DFT results

When RhPtAl2 (Cmmm) is calculated with hybrid DFT (HSE06) (remark: doubtful: it includes the strain energy of another functional's geometry), the energy relative to the I4/mmm structure is 17.26 meV/atom.
When Cu3Ni (Cmmm) is calculated with PET-OMat-S (machine-learned potential), the energy relative to the I4/mmm structure is -2.07 meV/atom.